First-principles data

CsBaVS4 [Pnma] | r2SCAN+rVV10 | square root of the a-axis mean-square displacement of V at 298 K: 0.119 Å | rms vibrational amplitude of V in the b direction at 298 K: 0.106 Å | root-mean-square displacement of vanadium along the c axis at 298 K: 0.110 Å | square root of the a-axis mean-square displacement of S at 298 K: 0.145 Å | rms vibrational amplitude of S in the b direction at 298 K: 0.138 Å | root-mean-square displacement of sulfur along the c axis at 298 K: 0.136 Å
calcium manganese diphosphate [P-1] | r2SCAN+U | square root of the a-axis mean-square displacement of P at 298 K: 0.072 Å | rms vibrational amplitude of P in the b direction at 298 K: 0.079 Å | root-mean-square displacement of phosphorus along the c axis at 298 K: 0.070 Å | square root of the a-axis mean-square displacement of O at 298 K: 0.095 Å | rms vibrational amplitude of O in the b direction at 298 K: 0.103 Å | root-mean-square displacement of oxygen along the c axis at 298 K: 0.092 Å
sodium tetrachlorogallate [P212121] | r2SCAN+rVV10 | square root of the a-axis mean-square displacement of Na at 298 K: 0.199 Å | rms vibrational amplitude of Na in the b direction at 298 K: 0.201 Å | root-mean-square displacement of sodium along the c axis at 298 K: 0.227 Å | square root of the a-axis mean-square displacement of Ga at 298 K: 0.136 Å | rms vibrational amplitude of Ga in the b direction at 298 K: 0.149 Å | root-mean-square displacement of gallium along the c axis at 298 K: 0.149 Å
AgHg2PO4 [Pbam] | r²SCAN | square root of the a-axis mean-square displacement of Ag at 298 K: 0.166 Å | rms vibrational amplitude of Ag in the b direction at 298 K: 0.109 Å | root-mean-square displacement of silver along the c axis at 298 K: 0.113 Å | square root of the a-axis mean-square displacement of Hg at 298 K: 0.135 Å | rms vibrational amplitude of Hg in the b direction at 298 K: 0.148 Å | root-mean-square displacement of mercury along the c axis at 298 K: 0.082 Å
NaNbS6 [Cc] | r²SCAN | square root of the a-axis mean-square displacement of S at 298 K: 0.136 Å | rms vibrational amplitude of S in the b direction at 298 K: 0.140 Å | root-mean-square displacement of sulfur along the c axis at 298 K: 0.116 Å
monoclinic indium(II) selenide [C2/m] | r2SCAN+rVV10 | square root of the a-axis mean-square displacement of In at 298 K: 0.094 Å | rms vibrational amplitude of In in the b direction at 298 K: 0.118 Å | root-mean-square displacement of indium along the c axis at 298 K: 0.150 Å | square root of the a-axis mean-square displacement of Se at 298 K: 0.116 Å | rms vibrational amplitude of Se in the b direction at 298 K: 0.109 Å | root-mean-square displacement of selenium along the c axis at 298 K: 0.126 Å
ZnCoSi2O6 [C2/c] | r2SCAN+U | square root of the a-axis mean-square displacement of Zn at 298 K: 0.090 Å | rms vibrational amplitude of Zn in the b direction at 298 K: 0.089 Å | root-mean-square displacement of zinc along the c axis at 298 K: 0.076 Å | square root of the a-axis mean-square displacement of Co at 298 K: 0.079 Å | rms vibrational amplitude of Co in the b direction at 298 K: 0.085 Å | root-mean-square displacement of cobalt along the c axis at 298 K: 0.066 Å
Cs2BeSe2 [Cmmm] | r2SCAN+rVV10 | square root of the a-axis mean-square displacement of Se at 298 K: 0.184 Å | rms vibrational amplitude of Se in the b direction at 298 K: 0.204 Å | root-mean-square displacement of selenium along the c axis at 298 K: 0.194 Å
CaTi2SnO6 [Amm2] | r²SCAN | square root of the a-axis mean-square displacement of Sn at 298 K: 0.080 Å | rms vibrational amplitude of Sn in the b direction at 298 K: 0.085 Å | root-mean-square displacement of tin along the c axis at 298 K: 0.087 Å | square root of the a-axis mean-square displacement of O at 298 K: 0.086 Å | rms vibrational amplitude of O in the b direction at 298 K: 0.083 Å | root-mean-square displacement of oxygen along the c axis at 298 K: 0.102 Å
BiPtSbO6 [P-31c] | r²SCAN | root-mean-square displacement of bismuth along the c axis at 298 K: 0.074 Å | 298 K rms displacement ⟨u_⊥c²⟩^(1/2) of bismuth atoms: 0.076 Å | root-mean-square displacement of platinum along the c axis at 298 K: 0.067 Å | 298 K rms displacement ⟨u_⊥c²⟩^(1/2) of platinum atoms: 0.053 Å | root-mean-square displacement of antimony along the c axis at 298 K: 0.072 Å | 298 K rms displacement ⟨u_⊥c²⟩^(1/2) of antimony atoms: 0.056 Å
Ba2CoSbO6 [I4/mmm] | r2SCAN+U | root-mean-square displacement of barium along the c axis at 298 K: 0.071 Å | 298 K rms displacement ⟨u_⊥c²⟩^(1/2) of barium atoms: 0.072 Å | root-mean-square displacement of cobalt along the c axis at 298 K: 0.054 Å | 298 K rms displacement ⟨u_⊥c²⟩^(1/2) of cobalt atoms: 0.082 Å | root-mean-square displacement of antimony along the c axis at 298 K: 0.052 Å | 298 K rms displacement ⟨u_⊥c²⟩^(1/2) of antimony atoms: 0.053 Å
SrLaAuTe3 [Pnma] | r2SCAN+rVV10 | square root of the a-axis mean-square displacement of Sr at 298 K: 0.143 Å | rms vibrational amplitude of Sr in the b direction at 298 K: 0.111 Å | root-mean-square displacement of strontium along the c axis at 298 K: 0.138 Å | square root of the a-axis mean-square displacement of La at 298 K: 0.107 Å | rms vibrational amplitude of La in the b direction at 298 K: 0.099 Å | root-mean-square displacement of lanthanum along the c axis at 298 K: 0.111 Å
Ca3Mn(SO4)2(OH)6·3H2O [P63/mmc] | r2SCAN+U | root-mean-square displacement of sulfur along the c axis at 298 K: 0.074 Å | 298 K rms displacement ⟨u_⊥c²⟩^(1/2) of sulfur atoms: 0.089 Å | root-mean-square displacement of oxygen along the c axis at 298 K: 0.100 Å | 298 K rms displacement ⟨u_⊥c²⟩^(1/2) of oxygen atoms: 0.122 Å
BaCu2Te2 [Pnma] | r2SCAN+rVV10 | square root of the a-axis mean-square displacement of Ba at 298 K: 0.118 Å | rms vibrational amplitude of Ba in the b direction at 298 K: 0.100 Å | root-mean-square displacement of barium along the c axis at 298 K: 0.101 Å | square root of the a-axis mean-square displacement of Cu at 298 K: 0.144 Å | rms vibrational amplitude of Cu in the b direction at 298 K: 0.143 Å | root-mean-square displacement of copper along the c axis at 298 K: 0.133 Å
Zr2FePdSb2 [I-42d] | r²SCAN | root-mean-square displacement of antimony along the c axis at 298 K: 0.065 Å | 298 K rms displacement ⟨u_⊥c²⟩^(1/2) of antimony atoms: 0.066 Å
C10H6CoN6NaO8 [P-1] | r2SCAN+rVV10 | square root of the a-axis mean-square displacement of Na at 298 K: 0.151 Å | rms vibrational amplitude of Na in the b direction at 298 K: 0.146 Å | root-mean-square displacement of sodium along the c axis at 298 K: 0.129 Å | square root of the a-axis mean-square displacement of Co at 298 K: 0.118 Å | rms vibrational amplitude of Co in the b direction at 298 K: 0.122 Å | root-mean-square displacement of cobalt along the c axis at 298 K: 0.106 Å